We ran rev-vdW-DF2//r²SCAN+rVV10 on the reaction HfI3* + F* → HfFI3(g) at the added Hf atom (originally bonded to 6 F) on HfF₄(100) with one added HfF₄ unit (1.52 nm² supercell) (remark: not checked against measurements) and found that its energy change on desorption of the etch product is 1.21 eV.